First-principles data

At the MVS level, the point defect Cd_V in scheelite-type VYO4 (1-in-4 replacement) shows a net spin moment of the cell of 3.002 μB and a largest spin moment on one atom of 0.636 μB. According to r2SCAN meta-GGA, the point defect C_N (next to 2 Ti and 4 Zr) in TiZr4HfN6 (No. 6) (1-in-12 replacement) has a substitution energy of 1.4 eV.